Crystal & Symmetry & Method & Mean density of states in a window of roughly ±0.2 eV centred on E$_F$ [states/eV per atom] \\
\hline
TaNb$_2$Mo$_5$ & I4/mmm, no. 139 & rMS-RPBEl & 0.530 \\